Crystal, Case, Method, Remark, Result
aqueous [Cr(C2O4)(OH)(H2O)3], "octahedral, quartet, ligand bound by 2 carboxyl O; ligand, in any protonation state: oxalate", ωB97M-V/SMD//B3LYP-D4 with no outer waters, -, IAO partial charge of Cr 1.51 e; total IAO charge on the oxalate ligand -1.42 e; average intrinsic atomic orbital (IAO) charge per coordinated water molecule 0.16 e; hydroxide ligand IAO charge -0.57 e; intrinsic atomic orbital (IAO) charge of the most positive hydrogen 0.443 e; electron spin population at the chromium centre 2.91
[Cr(NO3)(OH)(H2O)4]⁺(aq), "octahedral, quartet, ligand bound by 1 O; ligand, in any protonation state: nitrate", ωB97M-V/SMD//B3LYP-D4 with no outer waters, a structure keeps a stray imaginary mode, IAO partial charge of Cr 1.55 e; Σq_IAO over the NO3 ligand -0.70 e; average intrinsic atomic orbital (IAO) charge per coordinated water molecule 0.17 e; hydroxide ligand IAO charge -0.54 e; intrinsic atomic orbital (IAO) charge of the most positive hydrogen 0.447 e; electron spin population at the chromium centre 2.90